Simulation summary

product complex of the gas-phase reaction Mo(N(CH3)2)4 + HOSiH2OSiH2OH → Mo(OSiH2OSiH2OH)(N(CH3)2)3 + HN(CH3)2, singlet; second reactant: a molecular model of a pair of neighbouring silanols; surface modeled: silica / ωB97X-D3(BJ) / separation of the hydrogen and nitrogen atoms between which the reaction forms a bond 1.01 Å / H–N Mayer BO (bond made in the reaction) 0.95
a-InGaZnO (In:Ga:Zn = 3:2:1), O atom (bonded to 3 In; 2.87 Å from the defect) at an O vacancy (charge 0; the missing O was bonded to 2 In and 1 Ga; nearest metals In at 1.7 Å, In at 1.8 Å, Ga at 2.4 Å, In at 3.0 Å and Ga at 3.4 Å) / r2SCAN (remark: such values missed their lab check; a learned potential made the glass) / ¹⁷O quadrupole coupling constant (C_Q) 4.61 MHz / asymmetry parameter η of the electric field gradient tensor 0.32
clean Mo(110) single-crystal surface, ordered monolayer of the carboxylic acid C19H38O2 (R-COOH → RCOO* + ½ H2, R = octadecyl), coverage 4.09 molecules nm⁻², 2 per surface cell / optB88-vdW on rev-vdW-DF2 geometries (remark: not checked against measurements; noisy by about 0.05 eV) / φ (uncoated substrate) 4.85 eV
clean (111) facet of Cu, inhibitor layer of trichloro(propyl)silane (bound by Si(nPr)Cl3 → SiC3H7Cl2* + Cl*), supercell area of 1.48 nm² / RPBE//r2SCAN+rVV10 (remark: r2SCAN+rVV10 missed its lab check on layers' densities and losses) / saturation coverage θ_sat (filled until no sites remain or further molecules gain over 0.5 eV less than the first) 1.3 molecules per nm²
amorphous InGaZnO4 with 6.9 OH per nm², reaction O-H* + O-SiH(NMe2)2* → (O)2SiH(NMe2)* + HNMe2 (later ligand exchange; following O-H* + SiH(NMe2)3 → O-SiH(NMe2)2* + HNMe2; the grafted Si is bonded to one O of the surface), 1.16 nm² cell / r2SCAN+rVV10 (remark: not checked against measurements; one patch of a glass that a learned potential made) / energy of reaction to the separated products, best of the sites examined 0.23 eV
hexagonal Hf5 Si3 (space group P63/mcm, #193), r²SCAN geometry / HSE06 / average carrier speed at the Fermi level 5.25 ×10⁵ m/s
isolated slab with 5 metal-atom layers built from bulk P21/c Hf0.5Zr0.5O2 in the (-111) orientation, interleaved Hf and Zr planes, both faces modified with 4 NH-for-O replacement(s) each per 44 Å² cell / r2SCAN+rVV10 (remark: not checked against measurements; sensitive to the arrangement of H; the k-mesh can miss a band edge) / E_vac − E_VBM at the surface with the higher E_vac 4.89 eV / IE (lower-E_vac face) 4.46 eV / electron affinity E_ea of the termination with the higher vacuum energy 1.30 eV / electron affinity of the surface with the lower vacuum level 0.87 eV / calculated E_g (counting any surface states) 3.59 eV
elemental silicon-I, defect pair of the hydrogen interstitial and bismuth at a substitutional site (H_i–Bi_Si), charge 0, C3v symmetry, atom: the defect's H, with 1 Si as neighbours / r2SCAN / largest eigenvalue of the on-site force-constant matrix (all other atoms held fixed) 12.1 eV/Å² / self-force constant along the middle principal axis with the rest of the lattice frozen 2.34 eV/Å² / on-site force constant along the softest direction (all other atoms fixed) 2.32 eV/Å² / harmonic ZPE(H) − ZPE(D) 61 meV
rutile TiO2, (110) film strained 25% of the way to the lattice of SnO2, space group Ima2 / LDA (remark: not checked against measurements; its symmetry isn't settled) / strain energy with respect to the stress-free structure 31.0 meV per formula unit / in-plane stress (σ_xx + σ_yy)/2 (tensile positive) 8.1 GPa / strain applied to the film plane via the basal-plane lattice parameter (tension positive) 0.95 % / in-plane film strain due to the mismatch in c (positive if tensile) 2.34 %
a shorted capacitor of wurtzite AlN (0001) between Cu(111) electrodes, 8 cation planes thick, fcc Cu strained to fit the film, abrupt single-domain model, at the interface that the polarization points away from / r2SCAN+rVV10 (remark: not checked against measurements) / areal density of N(film)–Cu(electrode) contacts 16.0 per nm² / shortest distance from a film nitrogen atom to an electrode copper atom 1.97 Å / average length of interfacial contacts between N atoms of the film and Cu atoms of the electrode 2.11 Å / areal density of Al(film)–Cu(electrode) contacts 24.0 per nm² / shortest distance from a film aluminum atom to an electrode copper atom 2.62 Å / average length of interfacial contacts between Al atoms of the film and Cu atoms of the electrode 2.82 Å
isolated system of one neutral nickel atom and one neutral lutetium atom, lowest-energy state found, zero impact parameter, as a function of c.m. collision energy / scalar-relativistic r2SCAN (remark: not checked against measurements) / distance of closest approach at 1 eV 1.651 Å / distance of closest approach at 3 eV 1.582 Å / distance of closest approach at 10 eV 1.444 Å / distance of closest approach at 30 eV 1.268 Å / distance of closest approach at 100 eV 1.045 Å / distance of closest approach at 300 eV 0.841 Å
cubic magnesium monoxide (space group Fm-3m, #225), titanium-for-magnesium substitution (Ti_Mg), charge +2, atom: Mg with 6 O at 2.05 to 2.15 Å, 3.0 Å from the defect / PBEsol ΔSCF on r2SCAN geometries (remark: such values missed their lab check, which had only other elements; the frozen core may make Mg's shifts 10 to 20% too large) / Mg 2p core-level shift relative to the perfect crystal 0.81 eV